| formula | symmetry | case | method | remark | defect formation enthalpy ΔH_f [eV] |
|---|---|---|---|---|---|
| Ti10CuSb5 | #5 | H_i^×, 32-atom cell, from the pure elements | r2SCAN | - | -0.36 |
| Mn2CoSb | F-43m | neutral Sb-on-Co antisite, 32-atom cell, from the pure elements | PBEsol | doubtful | 4.21 |
| Pt7Ni | #225 | O_i^×, 32-atom cell, from the pure elements | TM | doubtful: it includes the strain energy of another functional's geometry | 1.21 |
| W3ReS4Se4 | #25 | Se_W^× (site 1 of 3), 24-atom cell, from the pure elements | vdW-DF-C09 | doubtful: it includes the strain energy of another functional's geometry | 4.72 |